Formula; Method; Ge-I distance (new bond in the first product) [Å]; Ge-I Mayer bond order (new bond in the first product); Hirshfeld charge on the Ge in the first product [e]; Si-H distance (new bond in the second product) [Å]; Si-H Mayer bond order (new bond in the second product); Hirshfeld charge on the Si in the second product [e]
metathesis reaction GeH4 + SiH2I2 → GeH3I + SiH3I in the gas phase; ωB97X-D3(BJ); 2.49; 1.04; 0.27; 1.48; 0.95; 0.28